- GaP [F-43m, No. 216], Ni interstitial at the perfect screw (0°) dislocation, Burgers vector 1/2⟨110⟩, line along ⟨110⟩, core structure: glide set, reconstructed with a double period, one defect per 15.4 Å of line: DFT (r2SCAN) (remark: this method missed its lab check in Si) binding energy to the dislocation (positive if they attract, Fermi level 0.16 eV above the valence band) 1.13 eV, binding energy to the dislocation (positive if they attract, Fermi level 1.38 eV above the valence band) 1.54 eV
- GaAs [F-43m, No. 216], Ga vacancy at the As core of the vacancy-type Frank partial dislocation, Burgers vector 1/3⟨111⟩, line along ⟨110⟩, fault plane (111), lowest core structure found, one defect per 16.0 Å of line: DFT (r2SCAN) (remark: this method missed its lab check in Si; includes the potential of a charged line, which depends on the cell; may include the metastable core's own relaxation) binding energy to the dislocation (positive if they attract, Fermi level at mid-gap, charge -1 at the core and -2 in the bulk) 2.57 eV, binding energy to the dislocation (positive if they attract, charge -1) 2.75 eV, binding energy to the dislocation (positive if they attract, charge -3) 1.89 eV
- Si [Fd-3m, No. 227], Hf on an interstitial site at the Frank sessile partial dislocation of interstitial type, Burgers vector 1/3⟨111⟩, line along ⟨110⟩, fault plane (111), core structure: 5/7 ring, with every atom fourfold, one defect per 15.4 Å of line: DFT (r2SCAN) (remark: this method missed its lab check) binding energy to the dislocation (positive if they attract, Fermi level at mid-gap, charge 0 at the core and +1 in the bulk) 1.81 eV, binding energy to the dislocation (positive if they attract, charge +1) 1.62 eV, binding energy to the dislocation (positive if they attract, charge 0) 2.05 eV
- SiC [F-43m], S on C's site at the Si core of the 30° Shockley partial, Burgers vector 1/6⟨112⟩, line along ⟨110⟩, glide plane (111), core structure: glide set, with its core atoms paired along the line, one defect per 12.3 Å of line: HSE06 on r2SCAN geometries (remark: the same calculation in r2SCAN missed its lab check in Si) binding energy to the dislocation (positive if they attract, Fermi level 0.77 eV above the valence band) 0.79 eV, binding energy to the dislocation (positive if they attract, Fermi level 2.23 eV above the valence band) 0.90 eV
- GaN [P63mc], F on N's site at the threading edge (a-type) dislocation, Burgers vector 1/3⟨11-20⟩, line along [0001], glide plane (1-100), core structure: 8 ring, one defect per 10.4 Å of line: DFT (r2SCAN) (remark: this method missed its lab check in Si; the clean core has a lower form, which was corrected for; the core shifts or is rebuilt, so it depends on the defects' spacing) binding energy to the dislocation (positive if they attract, Fermi level at mid-gap, charge 0 at the core and +2 in the bulk) 2.66 eV, binding energy to the dislocation (positive if they attract, charge +2) 1.96 eV, binding energy to the dislocation (positive if they attract, charge +1) 3.52 eV, binding energy to the dislocation (positive if they attract, charge 0) 4.49 eV
- InP [F-43m], interstitial Be at the P core of the 90° Shockley partial, Burgers vector 1/6⟨112⟩, line along ⟨110⟩, glide plane (111), core structure: glide set, with the double-period reconstruction, one defect per 16.7 Å of line: HSE06 on r2SCAN geometries (remark: the same calculation in r2SCAN missed its lab check in Si) binding energy to the dislocation (positive if they attract, Fermi level 0.55 eV above the valence band) 0.88 eV, binding energy to the dislocation (positive if they attract, Fermi level 1.35 eV above the valence band) 3.66 eV
- AlAs [F-43m, No. 216], As_Al at the Al core of the 90° Shockley partial dislocation, Burgers vector 1/6⟨112⟩, line along ⟨110⟩, glide plane (111), core structure: glide set, with the double-period reconstruction, one defect per 16.1 Å of line: HSE06 on r2SCAN geometries (remark: the same calculation in r2SCAN missed its lab check in Si) binding energy to the dislocation (positive if they attract, charge 0) 1.54 eV
- Ge [Fd-3m, No. 227], Na interstitial at the 30° Shockley partial dislocation, Burgers vector 1/6⟨112⟩, line along ⟨110⟩, glide plane (111), core structure: glide set, with its core atoms paired along the line, one defect per 16.1 Å of line: dielectric-dependent r2SCAN hybrid on r2SCAN geometries (remark: the same calculation in r2SCAN missed its lab check in Si; an electronic state is unsure) binding energy to the dislocation (positive if they attract, charge +1) 1.33 eV
- AlN [P6_3mc, No. 186], As_N at an a-type edge threading dislocation, Burgers vector 1/3⟨11-20⟩, line along [0001], glide plane (1-100), core structure: 4 ring, one defect per 10.0 Å of line: HSE06 on r2SCAN geometries (remark: the same calculation in r2SCAN missed its lab check in Si; the clean core has a lower form, which was corrected for; the core shifts or is rebuilt, so it depends on the defects' spacing) binding energy to the dislocation (positive if they attract, charge 0) 4.50 eV, binding energy to the dislocation (positive if they attract, charge +2) 6.74 eV
- Nb [Im-3m], Bi on Nb's site at the 1/2⟨111⟩ edge dislocation, Burgers vector 1/2⟨111⟩, line along ⟨112⟩, glide plane (110), one defect per 8.0 Å of line: r2SCAN on PBEsol geometries (remark: this method missed its lab check in other metals) binding energy to the dislocation (positive if they attract) 0.21 eV
- Ta [Im-3m], interstitial S at the ⟨100⟩ edge dislocation, Burgers vector ⟨100⟩, line along ⟨011⟩, glide plane (011), one defect per 9.3 Å of line: r2SCAN on PBEsol geometries (remark: this method missed its lab check) binding energy to the dislocation (positive if they attract) 2.73 eV